{"compound": "chalcopyrite ZnGeSb2(116) surface", "space_group": "I-42d, tetragonal", "method": "DFT-r2SCAN", "surface energy γ [J/m²]": 0.57}